DFT results

LAK on r²SCAN geometries run on non-crystalline Ga-Zn oxide of metal composition Ga:Zn = 5:1, O atom (neighbours Ga at 1.84 Å (which has 4 O), Ga at 1.89 Å (3 O), Ga at 1.91 Å (5 O); 3.19 Å from the defect) at an O vacancy (charge +1; the missing O was bonded to 1 Ga and 2 Zn; nearest metals Ga at 1.9 Å, Zn at 2.3 Å, Zn at 2.5 Å, Ga at 3.3 Å and Ga at 3.5 Å) (remark: not checked against measurements; a learned potential made the glass; this form is never the stable one in HSE06) finished: A_iso(¹⁷O) = -61.8 MHz, ¹⁷O HFC tensor principal value of least magnitude = -52.7 MHz, principal value of A(¹⁷O) with the second-largest magnitude = -53.0 MHz, oxygen-17 principal hyperfine parameter A of largest magnitude = -79.7 MHz
r²SCAN+rVV10 run on wurtzite ZnO with lanthanum substituted on 8.33% of cation sites and a compensating cation-vacancy concentration of 4.17% of cation sites, zero external stress, random alloy modelled by one Zn42La4O48 SQS finished: ρ = 5.844 g cm⁻³, effective polar phonon frequency perpendicular to c = 298 cm⁻¹, effective polar optical phonon frequency parallel to the c axis = 343 cm⁻¹
HSE06 on r²SCAN geometries run on GaAs (F-43m), Ga-site Si in the core of the 90° Ga-core Shockley partial, Burgers vector 1/6⟨112⟩, line along ⟨110⟩, glide plane (111), core structure: glide set, with the double-period reconstruction, one defect per 16.0 Å of line (remark: the same calculation in r2SCAN missed its lab check in Si; includes the potential of a charged line, which depends on the cell) finished: dislocation binding energy of the defect with charge +1, positive if attractive = 0.71 eV
DLPNO-CCSD(T)/CBS//B3LYP-D4 plus ωB97M-V/SMD solvation run on wet-etch reaction in which aqueous F⁻ breaks the Si-Si bond of silicon modeled as a SiH(SiH3)(OH)-SiH3 cluster, 3 extra explicit H2O, [etchant] = 1 M, associative pathway (remark: this method missed its lab check) finished: ΔGRC relative to isolated reactants (T = 25 °C) = 23.7 kJ/mol, G_rel of the 1st TS (forming Si–F bond, 25 °C, zero at separated reactants) = 50.1 kJ/mol, Gibbs energy change from the separated reactants to the first intermediate (adduct) at 25 °C = 40.2 kJ/mol, relative Gibbs energy ΔG of INT2 (bond cleaved, incoming group bound to the central atom, 25 °C, separated reactants as zero) = 52.8 kJ/mol, ΔGPC relative to isolated reactants (T = 25 °C) = -59.6 kJ/mol